Calculated properties

1. perovskite SrZrO3 with 1 Zn_Zr and 2 Nb_Zr substitutions in 8 formula units, most favorable arrangement found, cell and ions relaxed, space group P-1, referred to pseudo-cubic axes a ≤ b ≤ c: LDA (remark: the same calculation in PBEsol on the r2SCAN+rVV10 structure missed its lab check) optical dielectric constant ε_opt (E ∥ a) 4.84, optical dielectric constant along the b axis 4.81, optical dielectric constant along the c axis 4.83
2. perovskite SrZrO3 with 2 K for Sr and 1 O vacancy in 8 formula units, lowest arrangement found, stress-free, space group Pm, pseudocubic axes a ≤ b ≤ c: PBEsol on r²SCAN+rVV10 geometries (remark: this method missed its lab check) optical dielectric constant ε_opt (E ∥ a) 4.54, optical dielectric constant along the b axis 4.59, optical dielectric constant along the c axis 4.49
3. perovskite BaZrO3 with 1 Y for Zr and 1 F for O in 8 formula units, lowest arrangement found, stress-free, space group Cm, pseudocubic axes a ≤ b ≤ c: PBEsol on r²SCAN+rVV10 geometries (remark: this method missed its lab check) optical dielectric constant ε_opt (E ∥ a) 4.70, optical dielectric constant along the b axis 4.79, optical dielectric constant along the c axis 4.79
4. perovskite SrZrO3 with 4 Sn for Zr in 8 formula units, one quasi-random cell, stress-free, space group P-1, pseudocubic axes a ≤ b ≤ c: PBEsol (remark: the same calculation in PBEsol on the r2SCAN+rVV10 structure missed its lab check) optical dielectric constant ε_opt (E ∥ a) 4.46, optical dielectric constant along the b axis 4.49, optical dielectric constant along the c axis 4.49